First-principles data

Compound  Case  Method  Remark  Result
a-Ga$_{2}$O$_{3}$  Ga atom (bonded to 5 O; to 4 O without the defect; 3.15 Å from the defect) at an O vacancy (charge 0; the missing O was bonded to 3 Ga; nearest metals Ga at 2.1 Å, Ga at 2.1 Å, Ga at 2.3 Å, Ga at 3.0 Å and Ga at 3.2 Å)  LAK on r2SCAN geometries  such values missed their lab check; a learned potential made the glass  quadrupole coupling C_Q of ⁷¹Ga 14.7 MHz
amorphous gallium-zinc oxide (1:1 Ga:Zn)  Ga atom (neighbours O at 1.83, 1.88 and 1.90 Å; H at 1.56 Å; nearest metal Zn at 3.03 Å; 1.56 Å from the defect) at interstitial H (charge -1; as H on metal; nearest metals Ga at 1.6 Å, Zn at 2.1 Å, Ga at 2.9 Å, Zn at 3.0 Å and Zn at 3.3 Å)  LAK on r2SCAN geometries  such values missed their lab check; a learned potential made the glass; usually not the lowest form at this charge  quadrupole coupling C_Q of ⁷¹Ga -20.7 MHz; field-gradient asymmetry η 0.38
amorphous indium-gallium oxide (1:2 In:Ga)  Ga atom (bonded to 5 O at 1.88 to 2.02 Å) (the higher in coupling of 2 such), defect-free quenched configuration #5  r2SCAN with semicore states  such values missed their lab check; a learned potential made the glass  quadrupole coupling C_Q of ⁷¹Ga 17.2 MHz
amorphous indium-gallium oxide (1:5 In:Ga)  Ga atom (with a share of the trapped electrons; neighbours O at 1.89, 1.90 and 1.93 Å; nearest metal Ga at 2.56 Å; 1.77 Å from the defect) at an O vacancy (charge 0; the missing O was bonded to 3 Ga; nearest metals Ga at 1.5 Å, Ga at 1.8 Å, Ga at 2.4 Å, Ga at 2.9 Å and In at 3.6 Å)  LAK on r2SCAN geometries  such values missed their lab check; a learned potential made the glass  quadrupole coupling C_Q of ⁷¹Ga -24.3 MHz; field-gradient asymmetry η 0.55